Simulation summary

formula  symmetry  system  method  remark  result
Si2GeSn  Pmm2  -  hybrid DFT (HSE06)  -  density of electronic states g(E) within roughly 0.4 eV on either side of the Fermi level 0.039 states/eV per atom
PRuSr  No. 129  V_P⁰ center, calculated in a cell of 24 atoms  hybrid DFT (HSE06)  -  density of electronic states g(E) within roughly 0.4 eV on either side of the Fermi level 0.447 states/eV per atom
ScSiSm  No. 139  -  DFT-PBEsol  -  density of electronic states g(E) within roughly 0.2 eV on either side of the Fermi level 4.120 states/eV per atom; spin polarization near EF 91.39 %; largest on-site spin moment 5.639 μB
ClCsK2O  No. 127  -  r2SCAN-L  -  atomic volume 29.4 Å3/atom
AuLa3Ni8  No. 8  -  hybrid DFT (HSE06)  -  density of electronic states g(E) within roughly 0.4 eV on either side of the Fermi level 0.338 states/eV per atom
O6RuSr2Ti  No. 225  V_Sr⁰ center, 40-atom supercell, referenced to the pure elements  DFT (r2SCAN)  -  defect formation enthalpy ΔHf 6.36 eV
As2BaNiTi  No. 119  (1 0 0) slab, t_film = 8.0 Å  PBEsol+SOC  doubtful: it includes the strain energy of another functional's geometry  γ_surf 1.15 J/m²
Au2Zn3  Fdd2  (010) surface, 13.2 Å film  DFT-PBEsol  -  calculated band gap 0.00 eV